Simulation summary

r2SCAN ΔSCF on r2SCAN+rVV10 geometries gives a surface Pt atom (bonded to 9 Pt, and to Cl of the adsorbate; level with the adsorbate-free surface's top heavy atom; one of 3 alike) beside reacted SiMe3Cl (split into C3H9Si (on Pt) and Cl (on Pt)) on bare Pt(111) (coverage 0.94 per nm²) (remark: its lab check passed, but had no case like this; other products may be lower) an EB(Pt 4f7/2) (EF = 0, calibrated to one experimental line) of 70.97 eV, a Pt 4f7/2 CLS relative to the substrate component of -0.09 eV, an initial-state component of the Pt 4f7/2 binding energy shift with respect to the substrate line of -0.22 eV and a ΔBE_final(Pt 4f7/2) vs. substrate peak of 0.13 eV.